Simulation summary

We ran HSE06 (partly with r2SCAN force constants) + T-matrix and Boltzmann transport on P on In's site in bixbyite In2O3 [Ia-3] (C2-symmetric In site, charge +2, no free-carrier scattering, 1e20 defects/cm³) (remark: the same calculation in r2SCAN missed its lab check on dopants that give free carriers; the defect's scattering is probably a little low) and found that its mean inverse phonon lifetime at 0.5 THz from defect-induced force-constant changes alone is 0.33 ns⁻¹, its mean inverse phonon lifetime at 1 THz from defect-induced force-constant changes alone is 5.8 ns⁻¹, its mean inverse phonon lifetime at 1.5 THz from defect-induced force-constant changes alone is 41 ns⁻¹, its mean inverse phonon lifetime at 2 THz from defect-induced force-constant changes alone is 180 ns⁻¹, its mean inverse phonon lifetime at 3 THz from defect-induced force-constant changes alone is 190 ns⁻¹ and its mean inverse phonon lifetime at 4 THz from defect-induced force-constant changes alone is 160 ns⁻¹. When an isolated system of one neutral lithium atom and one neutral silver atom (lowest electronic state found, relative to the separate atoms) is calculated with scalar-relativistic PBE0 (remark: not checked against measurements), the interaction energy at a separation of 0.1 Å is 9485.7 eV, the interaction energy at a separation of 0.125 Å is 6532.9 eV, the interaction energy at a separation of 0.15 Å is 4738.9 eV, the interaction energy at a separation of 0.2 Å is 2799.0 eV, the interaction energy at a separation of 0.25 Å is 1813.2 eV and the interaction energy at a separation of 0.3 Å is 1215.9 eV. When the reaction Ru(acac)2(CO)2(g) → Ru(s) + 11/2 C(s) + 3 CO2(g) + 7/2 CH4(g) (acac: acetylacetonate) is calculated with RPBE//rev-vdW-DF2 (remark: this method missed its lab check, putting depositions too far uphill), the E_elec(products) − E_elec(reactants) is -3.36 eV, the free energy change of the reaction at 200 °C, 1 bar of each gas is -6.99 eV, the free energy change of the reaction at 300 °C, 1 bar of each gas is -7.67 eV and the free energy change of the reaction at 400 °C, 1 bar of each gas is -8.34 eV. We ran one-shot HSE06 on r2SCAN+rVV10 orbitals and geometries on a free-standing slab model of the (110) surface of polar orthorhombic Pmn2_1 HfO2 containing 5 cation layers (indexed on a 3.4 × 5.1 × 3.8 Å cell, with 2 × (O replaced by NH) on each face per 47 Å² cell) (remark: not checked against measurements; sensitive to the arrangement of H; the k-mesh can miss a band edge) and found that its average ionization potential of the two surfaces is 6.39 eV, its χ (mean of both faces) is 1.42 eV and its computed band gap (counting any surface states) is 5.0 eV. When the reaction O-H* + HfCl4 → O-HfCl3* + HCl at a full inhibitor layer of 3-hexyne (bound by hexyne + H* → C6H11*; 2.8 per nm²), less one molecule per cell, on Cu2O(100) with 5.6 bridging OH per nm² (a model of copper's native oxide) (1.43 nm² cell) is calculated with rev-vdW-DF2//r2SCAN+rVV10 (remark: not checked against measurements; an unconfirmed saddle; other bonds change too), the ΔE‡ relative to the separated reactants is -0.83 eV, the energy barrier with respect to the adsorbed state is 0.13 eV and the increase in TS energy caused by the inhibitor, relative to the uninhibited surface, each at its best site is -0.31 eV. We ran r2SCAN meta-GGA on an O atom (bonded to 3 Ga; 3.75 Å from the defect) at an O vacancy holding two H (charge 0; as two H on metals; the missing O was bonded to 2 Ga and 1 Zn; nearest metals Ga at 1.7 Å, Zn at 2.0 Å, Ga at 2.0 Å, Ga at 3.1 Å and In at 3.4 Å) in amorphous phase of In-Ga-Zn-O with 1:3:2 cation stoichiometry (remark: such values missed their lab check; a learned potential made the glass) and found that its C_Q (e²qQ/h) of ¹⁷O is 6.49 MHz and its quadrupole asymmetry parameter η is 0.54. We ran r2SCAN meta-GGA on Co on a lattice site in diamond cubic Si (charge -1) (remark: rough, as its electronic state depends on the k-points; its structure depends on the supercell's size) and found that its d(Co–Si) to the closest Si atom is 2.19 Å, its Co–Si stretching force constant for the nearest Si atom is 9.6 eV/Å², its Co–Si distance to the 2nd nearest Si atom is 2.21 Å, its radial Co–Si force constant kr (2nd closest neighbouring Si atom) is 9.1 eV/Å², its d(Co–Si) for the 3rd–4th nearest Si atoms is 2.21 Å and its spring constant for stretching between cobalt and the 3rd to 4th closest silicon atoms is 7.6 eV/Å². We ran r2SCAN-D4//ωB97X-D3(BJ) on gaseous GaOF (name: fluorooxogallium) (remark: not checked against measurements) and found that its vertical ionization energy is 10.79 eV, its adiabatic ionization energy (AIE) is 10.56 eV, its vertical EA is 0.98 eV, its AEA is 1.81 eV and its anion vertical detachment energy is 2.79 eV. When a Zn atom (bonded to 4 O; 3.77 Å from the defect) at an O vacancy (charge +2; the missing O was bonded to 4 Zn; nearest metals Zn at 2.1 Å, Zn at 2.5 Å, Zn at 2.6 Å, Zn at 2.7 Å and Zn at 3.7 Å) in amorphous oxide of In and Zn in the atomic ratio 1:5 is calculated with r2SCAN meta-GGA (remark: such values missed their lab check; a learned potential made the glass; includes a lasting rearrangement of the glass), the ⁶⁷Zn C_Q is 15.9 MHz and the quadrupole asymmetry parameter η is 0.82. When Al substituting for Sc at the Σ5 (210)[001] symmetric tilt grain boundary in L12 Al3Sc (2.68 solute atoms per nm²) is calculated with r2SCAN + Landauer transport (remark: this method missed its lab check on pure metals' clean boundaries; may not be converged), the added area-specific resistance vs. the undoped boundary is 0.5 fΩ m², the resistance–area product (RA) is 2.04 fΩ m², the 1 − T̄ (T̄ = mean electron transmission probability) is 53.9 % and the Landauer conductance per unit cross-sectional area is 0.2647 ×10¹⁵ S/m². We ran HSE06 on r2SCAN geometries on an O atom (bonded to 1 Ga and 2 Zn at 1.79 to 1.95 Å) in amorphous oxide of Ga and Zn in the atomic ratio 1:1 (defect-free, quenched sample 2) (remark: such values missed their lab check; a learned potential made the glass; the sign means little, as η is near 1) and found that its C_Q (e²qQ/h) of ¹⁷O is -4.87 MHz. When gaseous ZnCl2(NHMe2) (name: dichloro(dimethylamine)zinc) is calculated with ωB97M-V//ωB97X-D3(BJ), the cation total energy change from the neutral's equilibrium geometry to its own (a weakly bound complex of fragments) is -1.32 eV. We ran ωB97X-D3(BJ) on the bimolecular gas-phase exchange TiF4 + Al(CH3)3 → Ti(CH3)F3 + Al(CH3)2F and found that its interatomic distance R(Ti-C) of the newly created bond in the first product is 2.03 Å, its Mayer bond order of the new Ti-C bond in the first product is 1.15, its partial atomic charge (Hirshfeld) on Ti in product 1 is 0.74 e, its length of the newly formed Al–F bond in the second product is 1.67 Å, its Mayer bond order of the new Al-F bond in the second product is 1.06 and its partial atomic charge of aluminum in the second product (Hirshfeld method) is 0.65 e. When Cl substituting for Al at the coincidence interface of Al3Sc(111) with Si-terminated 3C-SiC(111) (one solute atom per 1.16 nm², matched at 4:13 surface cells, rotated by 13.9°, SiC strained by 4.1% and 4.1%) is calculated with r2SCAN meta-GGA (remark: this method missed its lab check; an idealized interface, with no sites tried inside the SiC; the conductor would break within itself first; includes a transfer of charge that parted faces wouldn't have), the change in ideal work of separation per segregant atom, Rice-Wang thermodynamic model, segregant on the SiC fracture surface (negative if embrittling) is -1.89 eV and the ΔW_sep/A, solute on the SiC fracture surface is -0.26 J m⁻². We ran LAK ΔSCF on r2SCAN geometries on a Ga atom (with a share of the trapped electrons; neighbours O at 1.84, 1.89 and 1.99 Å; nearest metal In at 2.81 Å; 1.64 Å from the defect) at an O vacancy (charge 0; the missing O was bonded to 2 In and 1 Ga; nearest metals Ga at 1.6 Å, In at 1.8 Å, In at 2.4 Å, Ga at 3.3 Å and Zn at 3.4 Å) in amorphous InGaZnO4 generated with a cooling rate of 3 K/ps (remark: not checked against measurements; a learned potential made the glass) and found that its Ga 2p chemical shift in binding energy, referenced to the average of all Ga sites in the defect-free film is -0.53 eV. We ran HSE06+rVV10 on r2SCAN+rVV10 geometries on single Na atom on freestanding monolayer h-BN with a divacancy (remark: not checked against measurements; leaving the opening costs more) and found that its out-of-plane migration barrier through the layer from the landing site is 2.18 eV.